Formula, Space group, Case, Method, Remark, Result, expt.
LaSeCl, "Pnma, #62", 300 K, r²SCAN+rVV10, -, third- to second-order force ratio F3/F2 in percent at classical thermal displacements 16; percent of heat-carrying phonon scattering due to four-phonon processes 7; 100 × κC/(κP + κC) 6, -
KAlTe2, I4/mcm, holes, HSE06 + SOC, -, absolute Seebeck coefficient S(T = 300 K) at doping level N = 1e+18 cm⁻³ 574 uV/K; absolute Seebeck coefficient S(T = 300 K) at doping level N = 1e+19 cm⁻³ 378 uV/K; absolute Seebeck coefficient S(T = 300 K) at doping level N = 1e+20 cm⁻³ 194 uV/K; absolute Seebeck coefficient S(T = 300 K) at doping level N = 1e+21 cm⁻³ 52 uV/K, -
Zn2TiF8, C2/m, -, HSE06, -, clamped-ion dielectric permittivity ε(∞) 2.46; optical index n 1.57; optical anisotropy Δn 0.052; sub-bandgap reflectance 0.049; electronic polarizability αe 10.1 Å³ per formula unit, -
Ni₄B₃, "C2/c, #15", 600 K, r²SCAN, "metallic, and in good metals electrons carry most of the heat; by PBEsol, their part is 22 W/(m K) at 300 K; the lattice part leaves out scattering by electrons, so may be too high", lattice thermal conductivity κL 3.2 W/(m·K); monoisotopic lattice thermal conductivity 3.3 W/(m·K); lattice contribution to the thermal conductivity with 100 nm grains 2.8 W/(m·K); lattice thermal diffusivity (D_lat) 0.70 mm²/s; constant-volume volumetric heat capacity ρc_v 4.62 MJ/(m³ K); anharmonic phonon linewidth as a percentage of phonon frequency (weighted by heat capacity) 3.8, -
tetragonal CsN3, I4/mcm, -, r²SCAN, -, cv at 298 K 0.420 J/g·K, -
SrCaGeS₄, "P2₁/m, #11", holes, r²SCAN + SOC, -, absolute Seebeck coefficient S(T = 600 K) at doping level N = 1e+18 cm⁻³ 650 uV/K; absolute Seebeck coefficient S(T = 600 K) at doping level N = 1e+19 cm⁻³ 452 uV/K; absolute Seebeck coefficient S(T = 600 K) at doping level N = 1e+20 cm⁻³ 260 uV/K; absolute Seebeck coefficient S(T = 600 K) at doping level N = 1e+21 cm⁻³ 82 uV/K, -
Te2Se, R3m, electrons, HSE06 + SOC, -, absolute Seebeck coefficient S(T = 600 K) at doping level N = 1e+18 cm⁻³ -245 uV/K; absolute Seebeck coefficient S(T = 600 K) at doping level N = 1e+19 cm⁻³ -232 uV/K; absolute Seebeck coefficient S(T = 600 K) at doping level N = 1e+20 cm⁻³ -153 uV/K, -
CaSn₂O₃, "Pnma, #62", holes, r²SCAN + SOC, -, absolute Seebeck coefficient S(T = 600 K) at doping level N = 1e+18 cm⁻³ 690 uV/K; absolute Seebeck coefficient S(T = 600 K) at doping level N = 1e+19 cm⁻³ 492 uV/K; absolute Seebeck coefficient S(T = 600 K) at doping level N = 1e+20 cm⁻³ 296 uV/K; absolute Seebeck coefficient S(T = 600 K) at doping level N = 1e+21 cm⁻³ 117 uV/K, -
MnS6F2, C2/m, -, r²SCAN+rVV10, -, highest phonon frequency ω_max 495 cm-1, -
CaHfO₃, "R3̄c, #167", conduction-band electrons, r²SCAN + SOC, -, absolute Seebeck coefficient S(T = 600 K) at doping level N = 1e+18 cm⁻³ -560 uV/K; absolute Seebeck coefficient S(T = 600 K) at doping level N = 1e+19 cm⁻³ -365 uV/K; absolute Seebeck coefficient S(T = 600 K) at doping level N = 1e+20 cm⁻³ -192 uV/K; absolute Seebeck coefficient S(T = 600 K) at doping level N = 1e+21 cm⁻³ -95 uV/K, -
HfF4, C2/c, at 300 K, r²SCAN, -, a-axis lattice thermal conductivity 2.8 W/(m·K); lattice thermal conductivity along the b axis 2.7 W/(m·K); LTC along the c-axis 3.2 W/(m·K), -
ScHBrCl, "P6₃mc, #186", 300 K, r²SCAN+rVV10, -, lattice thermal conductivity κL 9.8 W/(m·K); monoisotopic lattice thermal conductivity 10 W/(m·K); lattice contribution to the thermal conductivity with 100 nm grains 6.8 W/(m·K); lattice thermal diffusivity (D_lat) 5.8 mm²/s; constant-volume volumetric heat capacity ρc_v 1.69 MJ/(m³ K); anharmonic phonon linewidth as a percentage of phonon frequency (weighted by heat capacity) 1.1, -
LaSbTe, "P4/nmm, #129", -, PBEsol + SOC, -, plasma energy ħω_p along a 5.0 eV; c-axis plasma frequency 1.9 eV, -
IrGe4, P3121, -, r²SCAN, without LO-TO splitting, top zone-centre optical mode 255 cm-1, -
beta-YF3-type GdF₃, -, -, r²SCAN, -, energy above the ground-state hull 0.0 meV/atom; E_coh 6.08 eV/atom; mass density 7.08 g cm⁻³, "density 7.047 g/cm³ (orthorhombic YF3 type, X-ray density, X-ray diffraction)"
Ga3AlO6, P-1, -, r²SCAN, -, mean atomic volume 10.2 Å³/atom, -
Na₄MgSi₂Se₆, "C2, #5", -, r²SCAN, signs depend on the cell's orientation, electrooptic constant r12 0.11 pm/V; electrooptic constant r63 -0.11 pm/V, -
Ga₂Te₅, "I4/m, #87", holes, PBEsol on HSE06 bands + SOC, The mobility isn't shown to be converged with the carriers' mesh of wavevectors, "drift mobility at 300 K 46 cm² V⁻¹ s⁻¹; 300 K thermoelectric weighted mobility (μW) 250 cm² V⁻¹ s⁻¹; diffusivity D (T = 300 K) 1.2 cm²/s; momentum relaxation time at 300 K 12 fs; conductivity effective mass m*c at T = 300 K 0.47 m₀; m*_DOS (all valleys, 300 K) 3.1 m₀", -
CuGeSiP₃, "Cm, #8", -, r²SCAN, -, "√⟨u_a²⟩ of Cu at 298 K 0.088 angstrom; r.m.s. amplitude of vibration of copper parallel to the b axis at 298 K 0.092 angstrom; u_rms,∥c(Cu, 298 K) 0.089 angstrom; √⟨u_a²⟩ of Ge at 298 K 0.077 angstrom; r.m.s. amplitude of vibration of germanium parallel to the b axis at 298 K 0.078 angstrom; u_rms,∥c(Ge, 298 K) 0.077 angstrom", -
double perovskite LiNd₂OsO₆, -, 300 K, r²SCAN, -, median MFP of heat-carrying phonons 35 nm; median heat-carrier speed 2.6 km/s; median relaxation time τ of the heat carriers 11 ps, -
YVOSe₂, "C2/m, #12", -, r²SCAN, without LO-TO splitting, top zone-centre optical mode 495 cm-1, -
GaAlSb2, P-4m2, -, r²SCAN and r²SCAN+rVV10, signs depend on the cell's orientation, ionic contribution to the clamped EO tensor element r51 -0.79 pm/V; ionic contribution to the clamped EO tensor element r13 -0.80 pm/V, -
BaIrIn₄, "Pmma, #51", -, r²SCAN + SOC, "The undoped crystal's own electrons and holes change the coefficient by 10 μV/K or more up to 10²⁰ per cm³ at 300 K, up to 10²¹ at 600 K and up to 10²¹ at 900 K, and the second set's often at heavier doping and lower temperature too. Those values hang on the overlap, and on giving electrons and holes the same relaxation time. HSE06 gives these bands no gap", "thermopower S (undoped, c direction, 300 K) 6 uV/K; thermopower S (undoped, c direction, 600 K) 11 uV/K; thermopower S (undoped, c direction, 900 K) 13 uV/K", -
Ba₂(BO₃)Br, "P3̄m1, #164", -, r²SCAN, without LO-TO splitting, top zone-centre optical mode 1208 cm-1, -